Computed values

[DFT-PBEsol] half-Heusler YNiSb, under uniaxial strain of +3% in the [001] direction: mass density = 7.121 g cm⁻³, mean NN distance = 2.733 Å, shortest Sb–neighbor distance in the first coordination shell = 2.733 Å, maximum distance from Sb to its first-shell neighbors = 2.733 Å, average Poisson strain = -0.531 %
[DFT-PBEsol] fluorite-type strontium chloride: mass density = 3.181 g cm⁻³, mean NN distance = 2.995 Å, a-axis lattice constant = 6.917 Å, avg. NN distance at the Cl site (4 neighbors) = 2.995 Å; vs measured: density 3.05 g/cm³ (cubic), a = 6.99 Å (CaF2 type)